Computed values

At the r2SCAN level, ZrGeSb (space group P4/nmm) shows an E_form of -0.65 eV atom⁻¹.
At the PBEsol level, LaThB2N2 (space group Amm2) shows an electron-phonon resistivity at 300 K along the direction of highest conductivity of 6.52 uOhm cm, a resistivity anisotropy ρ_max/ρ_min of 11.50, a phonon contribution to the electrical resistivity at 77 K (Ziman formula) of 0.74 uOhm cm, a phonon-limited temperature coefficient of resistivity α (300 K) of 0.487 % per K, a Drude transport lifetime τ_tr at T = 300 K of 20.5 fs and a plasma frequency (PBEsol) of 4.70 eV.
At the HSE06 level, Ag2Te (space group Cmcm) shows a computed VBM–CBM gap of 1.19 eV. Experimentally, Ag2Te (P21/c) has a band gap of 0.06 eV.
At the PBEsol, for the best-conducting or the mean polarisation level, SnSb2 (space group P-3m1) (wavelength: 300, thickness: 10) shows a lowest plasmon energy (best-conducting or mean polarization) of 4.67 eV.
At the r²SCAN+rVV10, for the best-conducting or the mean polarisation level, NaBaCu2As2 (space group P-3m1) shows a lowest plasmon energy (best-conducting or mean polarization) of 12.46 eV.
At the Boltzmann equation in r²SCAN+rVV10 level, Sn3Se2S4 (space group C2/m) shows an isotropic average of the lattice thermal conductivity tensor at 300 K (Boltzmann transport, r2SCAN meta-GGA) of 7.89 W m-1 K-1, a minimum principal component of κ_ph(300 K) from the BTE at the r²SCAN level of 1.83 W m-1 K-1, an off-diagonal fraction κ_OD/κ_L at 300 K (BTE, r2SCAN) of 2 %, a r2SCAN+vdW average phonon linewidth-to-frequency ratio at 300 K of 2.0 % and a ratio of the largest to the smallest principal lattice thermal conductivity at 300 K in r2SCAN with van der Waals interactions of 6.1.
At the r²SCANh level, Cu4TiS4 (space group I-42m) shows an average volume per atom of 17.3 Å3/atom.
At the HSE06 level, Ba2GaTaO6 (space group Fm-3m) shows an average volume per atom of 13.0 Å3/atom.